We ran r²SCAN on a neutral missing chromium atom in Mo2CrPtN (P4/mmm, no. 123) (30-site supercell) (remark: doubtful) and found that its average outward movement of the atoms coordinating the defect site is -0.192 Å and its largest displacement of a host atom is 0.192 Å.